Calculated properties

Formula	Symmetry	Functional	Remark	Result
cubic GaRhV$_6$	Pm-3, No. 200	r2SCAN meta-GGA	-	lowest plasma frequency ω$_p$ along any direction 2.93 eV; largest plasma energy ħω_p along any direction 2.93 eV; √⟨v_F²⟩ 2.11 10⁵ m/s; product of bulk resistivity and electron mean free path 13.6 10⁻¹⁶ Ω m²; product of bulk resistivity and mean free path along the most favourable axis 13.6 10⁻¹⁶ Ω m²; highest ρλ among the transport axes 13.6 10⁻¹⁶ Ω m²
Li2SiN2	I-42d	the Bethe-Salpeter equation (on r²SCAN's bands)	-	BSE binding energy of the lowest singlet exciton 0.442 eV; E(first bright exciton) − E(S$_1$) 0.000 meV; total oscillator strength of the lowest bright exciton 3.58 per nm³; ΔE$_{ST}$ 41.4 meV
tetragonal Ir$_2$CaSiP	I4mm, No. 107	a learned potential, on a structure that the potential relaxed and DFT didn't	-	MLIP-relaxed volume (no DFT relaxation) 15.93 Å³ per atom; formation energy from a machine-learning potential on its own relaxed structure without DFT relaxation -0.888 eV atom⁻¹; MLIP energy above competing phases (MLIP-relaxed structure, no DFT relaxation) 3 meV per atom
TiFeRu2	Fm-3m	r2SCAN meta-GGA	the magnetic order is undecided	largest site-resolved magnetic moment 3.32 Bohr magnetons; magnetization 0.87 T; absolute spin polarisation at the Fermi level 77 %; E(lowest non-FM order) − E(FM) 4 meV per magnetic atom